Computed values

Task: estimate the PBE result for LaTiO2S (P4/mmm) (remark: without LO-TO splitting).
Answer: top zone-centre optical mode 433 cm^-1

Q: What does PBEsol give for a 2D slab of SnZrS4?
A: The VBM depth below vacuum is 6.51 eV.

Q: What does r²SCAN give for Cr3Si-type triniobium aluminide?
A: The volume is 17.4 Å^3/atom.

Q: What does PBEsol give for Nb2BiTaLi4O12 (No. 146) (uniaxial strain ∥ [0001]: +1.5%)?
A: The strain energy per atom is 1.500 meV per atom and the uniaxial tensile stress (negative in compression) is 2.983 GPa.

Q: What does LDA give for Al3Zr2C4 (No. 194)?
A: The average DOS within approximately ±0.4 eV of the Fermi level is 0.113 states/eV per atom.

Q: What does PET-MAD-S 1.6 (machine-learned potential) give for lithium auride (LiAu) (No. 221) (at the lattice parameters of LiHg)?
A: The single-crystal elastic constant C11 is 29.10 GPa, the single-crystal elastic constant C12 is 29.89 GPa and the single-crystal elastic constant C44 is 23.20 GPa.

Task: estimate the GFN1-xTB (tight binding) result for Ga2InAs3 (No. 119) (+1.2% isotropic strain within the (001) plane).
Answer: strain energy per atom 1.585 meV per atom and average of the two in-plane principal stresses (tension taken as positive) 0.843 GPa

Task: estimate the PET-MAD-S 1.6+D3(BJ) (machine-learned potential) result for GaInSe2 (No. 156) (uniaxial strain ∥ [11-20]: -1.5%).
Answer: volume 26.5 Å^3/atom